Crystal	System	Method	Remark	Thermodynamically stable charge state for a Fermi energy at the VBM of single-layer WSe2 [e]	Stable charge state with the Fermi level at the conduction band minimum of monolayer WSe2 [e]
an O vacancy near the interface of amorphous Al2O3 on monolayer WSe2	1.7 Å into the amorphous Al2O3 from interface 1	HISS	one site in one model; shallow levels aren't counted; a lower structure may be missing	2	0.00